CaNiO3 (space group Pnma); r2SCAN+U; magnetic moment per atom 0.0 μB/atom
AuMo2S4Br (space group Pmm2); r²SCAN; magnetic moment per atom 0.0 μB/atom